{"formula": "amorphous Al2O3 with 7.2 F per nm²", "case": "Ti atom (bonded to 4 Cl, and to O of the surface) of intact adsorbed TiCl4, coverage 0.90 per nm²", "xc": "r2SCAN ΔSCF on r2SCAN+rVV10 geometries", "remark": "its lab check passed, but had no case like this; one small patch, and a learned potential made the glass; the surface is metastable, as it has a lower form; partly dissociated, with a bond stretched by over 18%; its calibration, in a metal, may not carry over; a bond of the surface opens; less sure, as electrons probably drifted into a level that the hole pulls down; less sure for a transition metal in a compound", "core-level Ti 2p3/2 binding energy (from the vacuum level of the adsorbate-free surface, calibrated to one measured line) [eV]": 464.27}
{"formula": "TaN", "sg": "P6̄m2, #187", "case": "free-standing 0.72 nm thick (0001) film, 5 atomic layers, both faces Ta-terminated, 300 K, current along [1-100]", "xc": "PBEsol on rescaled r2SCAN geometries", "remark": "not checked against measurements; functionals differ widely on its moments", "ballistic conductance per width [G₀/nm]": 8.18, "ballistic conductance per cross-sectional area [×10¹⁵ S/m²]": 0.883, "ratio to the bulk's ballistic conductance per area": 19.0, "ratio to the bulk's conductivity (at the same constant relaxation time)": 18.0}